With HSE06 hybrid DFT, we obtain for NaAgHgGeSSe₃ (#1) a volume per atom of 27 Å³ per atom.